Calculated properties

Q: What does HSE12s give for Ag (Im-3m)?
A: The calculated bandgap is 0.00 eV.
Experiment gives Ag (Fm-3m) a band gap of 0 eV (a metal, no gap).

Task: estimate the HSE result for Ru$_{2}$CoAl$_{4}$ (R$\bar{3}$m, no. 166).
Answer: calculated bandgap 0.00 eV